Simulation summary

Within harmonic transition-state theory on rev-vdW-DF2, the reaction RuO₄* → RuO₃* + O* on Ru/Si-terminated CsCl-type RuSi(110) (remark: this method missed its lab check on barriers; the surface itself rearranges; a reactant or product has no intact minimum) is found to have a log10 of the forward rate constant in s⁻¹ (200 °C) of 4.2, a log10 of the forward rate constant in s⁻¹ (300 °C) of 5.8, a log10 of the forward rate constant in s⁻¹ (400 °C) of 7.0 and a log10 of the reaction probability per collision from the gas (300 °C) of 0.0.